DFT results

Q: What does DFT-PBEsol give for Pd2AuInSn (space group P3m1)?
A: The ΔH_f is -0.42 eV/atom.

Task: estimate the MACE-MPA-0 (machine-learned potential) result for Zr2Sn (space group I4/mcm).
Answer: ΔH_f -0.41 eV/atom

Task: estimate the PET-OMat-S (machine-learned potential) result for Ag2WSe4 (space group I-42m) (remark: doubtful: it includes the strain energy of another functional's geometry).
Answer: ΔH_f -0.23 eV/atom

Task: estimate the DFT-HSE06 result for K2BiF6 (space group P-3m1).
Answer: ΔH_f -2.43 eV/atom

Task: estimate the AM05 result for Ca2Ag3Au (space group R-3m).
Answer: ΔH_f -0.34 eV/atom

Q: What does BEEF-vdW give for Y2Pt2Ni (space group Immm)?
A: The ΔH_f is -0.93 eV/atom.

Q: What does DFT-PBEsol give for Na3Ag3SbAs (space group R3m)?
A: The ΔH_f is -0.24 eV/atom.

Q: What does LAK give for K2Sb2SSe3 (space group P1)?
A: The ΔH_f is -0.84 eV/atom.